{"formula": "B1 lanthanum monotelluride(110)", "case": "13.6 Å slab", "xc": "LDA", "remark": "doubtful: it includes the strain energy of another functional's geometry", "surface formation energy [J m-2]": 0.8}
{"formula": "GaIn3Te4", "sg": "P-1", "case": "silicon dopant on an indium site (site 1 of 2), 1-in-12 replacement", "xc": "r2SCAN", "a-axis length [Å]": 4.339, "b lattice parameter [Å]": 7.508, "c lattice constant [Å]": 7.494, "average bond length at the dopant site (6 nearest neighbors) [Å]": 2.978, "per-atom volume change ΔV/V0 [%]": -1.023}
{"formula": "Ta6NbC7", "sg": "R-3m", "xc": "SevenNet-0 (machine-learned potential)", "formation energy [eV/atom]": -0.6}
{"formula": "GaAl3O6", "sg": "R3", "case": "neutral Ga vacancy, 40-atom cell, from the pure elements", "xc": "PBEsol", "remark": "doubtful: it includes the strain energy of another functional's geometry", "defect formation energy [eV]": 9.0}
{"formula": "HfIrO8VW", "sg": "Pmmm", "xc": "r²SCAN+rVV10", "net spin moment [μB per atom]": 0.0}
{"formula": "TaW2(001)", "sg": "Fmmm", "case": "6.8 Å slab", "xc": "PBE", "surface formation energy [J m-2]": 3.3}
{"formula": "Be (beryllium)", "sg": "P63/mmc", "case": "neutral nitrogen interstitial defect, supercell of 36 atoms", "xc": "PBE", "average DOS within approximately ±0.4 eV of the Fermi level [states/eV per atom]": 0.100}
{"formula": "γ-GaSe", "sg": "R3m", "xc": "r²SCAN+D3(BJ)", "a-axis length [Å]": 3.754, "c lattice constant [Å]": 24.08, "calculated density [g/cm³]": 5.041, "average nearest-neighbor distance ⟨dNN⟩ [Å]": 2.443, "average layer spacing d_avg [Å]": 8.028, "experiment": "a = 3.75, c = 23.91 Å (rhombohedral, 12 atoms per hexagonal cell, Se-rich, 52 to 53.5 at.% Se); GaSe (hexagonal, layered): density = 5.03 g/cm³"}
{"formula": "MoNi", "case": "(101)-oriented slab, film thickness ~11 Å, {111}-oriented with respect to the parent cubic axes, Pt in place of the outermost Ni", "xc": "PBEsol", "average DOS within approximately ±0.2 eV of the Fermi level [states/eV per atom]": 1.044}
{"formula": "InLu2Pd2(100)", "sg": "P4/mbm", "case": "3.8 Å slab", "xc": "r2SCAN", "remark": "doubtful: the k-mesh, or the interpolation on it, may be too coarse", "average DOS within approximately ±0.2 eV of the Fermi level [states/eV per atom]": 0.743}
{"formula": "GaAl2AsSb2", "sg": "Imm2", "case": "(100) surface, 8.5 Å film", "xc": "PBEsol", "ionization energy [eV]": 5.0}
{"formula": "S2SeTe2Zn5", "sg": "Imm2", "xc": "Stillinger-Weber (force field)", "cell volume per atom [Å³ per atom]": 24}
{"formula": "ZrSiO4 (zirconium silicate)", "sg": "F-43m", "case": "(110) face, 11.7 Å slab", "xc": "PW91", "surface formation energy [J m-2]": 1.4}
{"formula": "NiPd3SiGe3", "sg": "Pm", "xc": "optB86b-vdW", "remark": "doubtful: it includes the strain energy of another functional's geometry", "formation energy [eV/atom]": -0.4}
{"formula": "SrFe2As2", "sg": "I4/mmm", "case": "neutral As-on-Fe antisite, 25-atom cell", "xc": "PBEsol", "average outward displacement of the defect's nearest neighbors [Å]": 0.283, "largest displacement of a host atom [Å]": 0.285}
{"formula": "BiNaSSe", "sg": "Pmn21", "xc": "PBE", "calculated lowest direct bandgap [eV]": 0.979}
{"formula": "orthorhombic Ni3Sn2(100)", "case": "3.5 Å slab", "xc": "r2SCAN", "average DOS within approximately ±0.2 eV of the Fermi level [states/eV per atom]": 0.753}
{"formula": "B27 titanium monosilicide(010)", "case": "11.0 Å slab", "xc": "PET-OMat-S (machine-learned potential)", "surface formation energy [J m-2]": 1.9}
{"formula": "CIn2S", "sg": "R3m", "case": "neutral antisite sulfur on the carbon sublattice, 28-atom supercell, referenced to the pure elements", "xc": "PBE+D4", "remark": "doubtful: it includes the strain energy of another functional's geometry", "defect formation energy [eV]": -2.6}
{"formula": "Se3Te3Ti2W", "case": "2D form", "xc": "PBE", "remark": "doubtful: the cell and its end members may not have kept one structure", "mixing enthalpy ΔH_mix with respect to TiSeTe and WSeTe in the same 2D structure [meV/atom]": 54.99}
{"formula": "Mo4SSe5Te2", "sg": "Pm", "case": "neutral antisite selenium on the tellurium sublattice (site 2 of 2), 24-atom supercell, referenced to the pure elements", "xc": "MACE-MPA-0+D3(BJ) (machine-learned potential)", "defect formation energy [eV]": -0.8}
{"formula": "GaIn3Se4", "sg": "P21/m", "case": "2D form, 1-layer slab", "xc": "LDA", "remark": "doubtful", "CBM depth below vacuum [eV]": 4.6}
{"formula": "CoPdSi2", "sg": "P21", "case": "(001) surface, 13.8 Å film", "xc": "LDA", "E_vac − EF [eV]": 5.0}
{"formula": "Ge2HfSn", "sg": "R3m", "case": "arsenic dopant on a germanium site (next to 3 Hf and 1 Sn), with 12.5% arsenic", "xc": "PBE", "a-axis length [Å]": 4.336, "c lattice constant [Å]": 21.61, "average bond length at the dopant site (4 nearest neighbors) [Å]": 2.685, "per-atom volume change ΔV/V0 [%]": -0.628}